First-principles data

Q: What does HSE06 give for Y2NbVO8 [I-4m2]?
A: The alloy formation enthalpy from the I41/amd parent compounds YVO4 and YNbO4 is 0.535 meV atom⁻¹.